Simulation summary

We ran HSE06 on r2SCAN geometries on an O atom (bonded to 3 In and 1 Ga; 3.79 Å from the defect) at interstitial H (charge -1; as a hydroxyl; nearest metals Ga at 2.3 Å, In at 2.8 Å, In at 2.9 Å, In at 3.2 Å and In at 3.3 Å) in amorphous InGaZnO4 (a-InGaZnO4) (remark: such values missed their lab check; a learned potential made the glass; it may ionize in a larger cell; metals trap two of the electrons, and in HSE06 such forms are almost never as stable as charge +1) and found that its C_Q(¹⁷O) is 1.78 MHz.